{"compound": "As1 Te1", "space_group": "C2", "method": "r²SCAN+rVV10", "mean Bader charge (As) [e]": 0.06, "mean Bader charge (Te) [e]": -0.06}
{"compound": "Cu1 Pt3 Si4 Sr2", "space_group": "P-4m2", "method": "DFT-r2SCAN", "mean Bader charge (Sr) [e]": 1.39, "mean Bader charge (Pt) [e]": -1.68, "mean Bader charge (Cu) [e]": -0.13, "mean Bader charge (Si) [e]": 0.60}
{"compound": "SrPdVO5", "space_group": "P-1", "method": "DFT-r2SCAN", "mean Bader charge (Sr) [e]": 1.67, "mean Bader charge (Pd) [e]": 1.30, "mean Bader charge (V) [e]": 2.23, "mean Bader charge (O) [e]": -1.04}
{"compound": "Ge3 Rh1 V12", "space_group": "Pmmm", "method": "DFT-r2SCAN", "mean Bader charge (V) [e]": 0.51, "mean Bader charge (Rh) [e]": -1.98, "mean Bader charge (Ge) [e]": -1.40}
{"compound": "ordered Rb0.25K0.75I", "space_group": "P2/c", "method": "r²SCAN+rVV10", "mean Bader charge (Rb) [e]": 0.82, "mean Bader charge (K) [e]": 0.83, "mean Bader charge (I) [e]": -0.83}
{"compound": "pyrochlore-type Pd2In2O7", "method": "DFT-r2SCAN", "mean Bader charge (Pd) [e]": 1.54, "mean Bader charge (In) [e]": 1.99, "mean Bader charge (O) [e]": -1.01}
{"compound": "NiIr", "space_group": "P-6m2", "method": "DFT-r2SCAN", "mean Bader charge (Ni) [e]": 0.30, "mean Bader charge (Ir) [e]": -0.30}
{"compound": "Ga9 Ir3 Sr2", "space_group": "C2/c", "method": "DFT-r2SCAN", "mean Bader charge (Sr) [e]": 1.30, "mean Bader charge (Ir) [e]": -1.44, "mean Bader charge (Ga) [e]": 0.19}
{"compound": "Cd1 P1 Sb1 Sn1", "space_group": "Cc", "method": "r²SCAN+rVV10", "mean Bader charge (Cd) [e]": 0.50, "mean Bader charge (Sn) [e]": 0.71, "mean Bader charge (Sb) [e]": -0.38, "mean Bader charge (P) [e]": -0.82}
{"compound": "Al5 Nb1 Rh2 Ti2", "space_group": "P4/mbm", "method": "DFT-r2SCAN", "mean Bader charge (Ti) [e]": 1.36, "mean Bader charge (Nb) [e]": -0.06, "mean Bader charge (Rh) [e]": -3.53, "mean Bader charge (Al) [e]": 0.88}
{"compound": "Hg3 Tl1", "space_group": "Pm-3m", "method": "DFT-r2SCAN", "mean Bader charge (Hg) [e]": -0.11, "mean Bader charge (Tl) [e]": 0.34}
{"compound": "strontium hexafluorosilicate (SrSiF6)", "space_group": "Fm-3m", "method": "DFT-r2SCAN", "mean Bader charge (Sr) [e]": 1.78, "mean Bader charge (Si) [e]": 3.43, "mean Bader charge (F) [e]": -0.87}
{"compound": "marcasite FeTe2", "space_group": "Pnnm", "method": "DFT-r2SCAN", "mean Bader charge (Fe) [e]": 0.27, "mean Bader charge (Te) [e]": -0.14}
{"compound": "ScZrMo4", "space_group": "F-43m", "method": "DFT-r2SCAN", "mean Bader charge (Sc) [e]": 1.53, "mean Bader charge (Zr) [e]": 1.35, "mean Bader charge (Mo) [e]": -0.72}
{"compound": "Ba4 Bi1 Ir3 O12", "space_group": "C2/m", "method": "DFT-r2SCAN", "mean Bader charge (Ba) [e]": 1.63, "mean Bader charge (Bi) [e]": 2.02, "mean Bader charge (Ir) [e]": 1.73, "mean Bader charge (O) [e]": -1.14}
{"compound": "NaPbIn2I6", "space_group": "R3", "method": "r²SCAN+rVV10", "mean Bader charge (Na) [e]": 0.87, "mean Bader charge (Pb) [e]": 1.02, "mean Bader charge (In) [e]": 0.76, "mean Bader charge (I) [e]": -0.57}
{"compound": "Ba1 Cu5 P2 Zn1", "space_group": "P4/mmm", "method": "DFT-r2SCAN", "mean Bader charge (Ba) [e]": 1.36, "mean Bader charge (Cu) [e]": 0.08, "mean Bader charge (Zn) [e]": 0.18, "mean Bader charge (P) [e]": -0.96}
{"compound": "Cr1 Ta1 Ti1", "space_group": "Imma", "method": "DFT-r2SCAN", "mean Bader charge (Ti) [e]": 1.19, "mean Bader charge (Ta) [e]": -0.58, "mean Bader charge (Cr) [e]": -0.61}
{"compound": "F16 Sn7", "space_group": "C2/c", "method": "r²SCAN+rVV10", "mean Bader charge (Sn) [e]": 1.80, "mean Bader charge (F) [e]": -0.79}
{"compound": "ScAl2", "space_group": "P63/mmc", "method": "DFT-r2SCAN", "mean Bader charge (Sc) [e]": 1.36, "mean Bader charge (Al) [e]": -0.68}
{"compound": "Fe1 Pd2", "space_group": "I4/mmm", "method": "DFT-r2SCAN", "mean Bader charge (Fe) [e]": 0.68, "mean Bader charge (Pd) [e]": -0.34}
{"compound": "Au1 Cl1 Cs4 H2", "space_group": "P2/m", "method": "r²SCAN+rVV10", "mean Bader charge (Cs) [e]": 0.79, "mean Bader charge (Au) [e]": -0.78, "mean Bader charge (H) [e]": -0.76, "mean Bader charge (Cl) [e]": -0.85}
{"compound": "Cl6 Cu2 Ni1 Rb2", "space_group": "P-1", "method": "r²SCAN+U+rVV10", "mean Bader charge (Rb) [e]": 0.87, "mean Bader charge (Cu) [e]": 0.57, "mean Bader charge (Ni) [e]": 1.16, "mean Bader charge (Cl) [e]": -0.67}
{"compound": "Pd2 Y1 Zn3", "space_group": "P6/mmm", "method": "DFT-r2SCAN", "mean Bader charge (Y) [e]": 1.75, "mean Bader charge (Pd) [e]": -0.88, "mean Bader charge (Zn) [e]": 0.00}